Computed values

Ru [Im3̄m, no. 229], at 4 gigapascals
functional: EAM (force field)
enthalpy relative to hcp: 212.1 meV per atom

face-centered cubic Ni, at 4.5 gigapascals
functional: SevenNet-0 (machine-learned potential)
enthalpy relative to hcp: -3.660 meV per atom

Y [Im3̄m, no. 229], at 6 gigapascals
functional: MEAM (force field)
enthalpy relative to hcp: 126.8 meV per atom